Relaxed structures from a DFT study of the reaction Ni(CO)4* → Ni(CO)3* + CO* on Ni/Si-terminated NiSi(111) precovered with 4.3 I per nm²

They can include metastable forms and reference structures, such as a clean host or a free molecule. Learned potentials proposed many of the starting structures, and made any amorphous part.

A slab (I5Ni42Si48), relaxed in rev-vdW-DF2 with the first 51 atoms held:
95
Lattice="12.2077 0 0 -3.6401 9.4845 0 0 0 25" pbc="T T F"
Si 10.925 0.632 6
Si 5.643 3.794 6
Si 0.36 6.955 6
Ni 10.224 2.833 6.214
Ni 4.942 5.995 6.214
Ni -0.341 9.156 6.214
Si 5.426 0.475 6.349
Si 0.144 3.637 6.349
Si 7.069 6.798 6.349
Si 1.746 1.488 6.425
Si 8.671 4.65 6.425
Si 3.389 7.811 6.425
Ni 3.874 2.291 6.56
Ni -1.409 5.453 6.56
Ni 5.516 8.614 6.56
Si 8.455 1.331 6.774
Si 3.172 4.492 6.774
Si -2.11 7.654 6.774
Ni 6.365 2.25 7.511
Ni 1.083 5.412 7.511
Ni 8.008 8.573 7.511
Ni -0.119 1.743 7.78
Ni 6.806 4.905 7.78
Ni 1.523 8.066 7.78
Si 9.998 2.662 8.517
Si 4.716 5.824 8.517
Si -0.567 8.985 8.517
Ni 2.372 1.702 8.731
Ni 9.297 4.863 8.731
Ni 4.015 8.025 8.731
Si 6.102 0.357 8.942
Si 4.499 2.505 8.866
Si 0.82 3.518 8.942
Si -0.783 5.667 8.866
Si 7.745 6.68 8.942
Si 6.142 8.828 8.866
Ni 8.229 1.16 9.077
Ni 2.947 4.321 9.077
Ni -2.336 7.483 9.077
Si 0.603 0.2 9.291
Si 7.528 3.361 9.291
Si 2.246 6.522 9.291
Ni 10.721 1.119 10.028
Ni 5.438 4.28 10.028
Ni 0.156 7.441 10.028
Ni 4.236 0.612 10.296
Ni -1.046 3.773 10.296
Ni 5.879 6.934 10.296
Si 2.147 1.531 11.033
Si 9.072 4.692 11.033
Si 3.789 7.854 11.033
Ni 6.704 0.56 11.243
Ni 1.439 3.739 11.206
Ni 8.354 6.91 11.255
Si 8.852 1.375 11.403
Si 3.582 4.529 11.424
Si -1.705 7.705 11.407
Si 6.816 8.72 11.411
Si 5.155 2.391 11.454
Si -0.114 5.548 11.454
Ni 2.032 6.304 11.543
Ni 0.389 0.05 11.616
Ni 7.309 3.175 11.577
Si -0.308 2.247 11.795
Si 6.609 5.387 11.772
Si 1.291 8.528 11.834
Ni 2.812 0.004 12.632
Ni 9.767 3.155 12.613
Ni 4.43 6.27 12.727
Ni -2.002 5.782 12.793
Ni 4.933 8.936 12.794
Ni 3.252 2.68 12.86
Si 6.566 0.294 13.607
Si 1.248 3.563 13.574
Si 8.173 6.567 13.637
Ni 7.36 8.812 13.606
Ni 5.784 2.532 13.651
Ni 0.447 5.737 13.683
Si 2.517 6.633 13.858
Si 9.481 1.205 13.97
Ni -0.527 1.902 13.99
Si 7.882 3.274 13.966
Ni 6.421 5.03 13.951
Si -1.086 7.509 14.003
Si -2.728 9.323 14.022
Ni 1.069 8.317 14.083
Si 4.176 1.073 14.182
Si 4.267 4.289 14.151
Si -1.155 4.184 14.283
Si 5.814 7.298 14.269
I 0.573 1.241 16.249
I 4.316 0.087 16.547
I 3.417 4.42 16.552
I 10.345 4.497 16.675
I 5.473 7.811 16.687
